Simulation summary

C14 YbOs2 by r2SCAN => ΔEf -0.22 eV per atom
Cs2SrCaBr6 (space group P2_1/c) by r2SCAN+rVV10 => ΔEf -2.27 eV per atom